Computed values

| compound | space group | system | method | result |
|---|---|---|---|---|
| La1 Li1 Pt1 Sn1 | F$\bar{4}$3m, cubic | keeping the LiScPtSn lattice | r²SCAN | mean distance to the nearest neighbour 2.809 Å; mean distance from the La site to its 8 nearest neighbours 2.809 Å |
| Co2 Ir1 Nb1 | P4/mmm, tetragonal | under biaxial strain of +1.6% in the (110) plane, other dimensions fixed | r²SCAN | mean distance to the nearest neighbour 2.636 Å; shortest distance from Ir to its first shell of neighbours 2.636 Å; longest distance from Ir to its first shell of neighbours 2.678 Å |
| niobia | P$\bar{1}$, triclinic | keeping the V$_2$O$_5$ lattice | rVV10 | mean distance to the nearest neighbour 1.814 Å; mean distance from the Nb site to its first shell of neighbours 1.899 Å |
| Cd1 Hg2 S1 Te3 Zn1 | Amm2, orthorhombic | under biaxial strain of -2.4% in the (001) plane, other dimensions fixed | r²SCAN | mean distance to the nearest neighbour 2.572 Å; shortest distance from Te to its first shell of neighbours 2.577 Å; longest distance from Te to its first shell of neighbours 2.804 Å |